Computed values

Compound	Symmetry	Case	Method	Remark	Result	measured
Pt3Au2Cu intermetallic	P-3m1, #164	-1.5% uniaxial strain along [1-100]	HSEsol	without LO-TO splitting	highest Γ-point phonon frequency 242 cm⁻¹	-
TaNbPt10 intermetallic	C2/m, #12	-	r²SCAN+SOC	doubtful: it includes the strain energy of another functional's geometry	ΔE_mix vs. Cmmm NbPt5 and Cmmm TaPt5 -0.016 meV/atom	-
strontium zirconium oxide (SrZrO3)	R3c, #161	-	SCAN	doubtful: it includes the strain energy of another functional's geometry	ΔHf -3.68 eV per atom	SrZrO3 (Pnma): formation enthalpy = -1767.3 kJ/mol (298 K)
Cs2HOCl	P21/m, #11	-	DFT (r2SCAN)	-	mean first-shell distance at the Cs site 3.119 Å	-